Simulation summary

At the optPBE-vdW level, Pd5Au6 [C2/m] shows a DOS near E_F (about ±0.4 eV) of 0.795 states/eV per atom.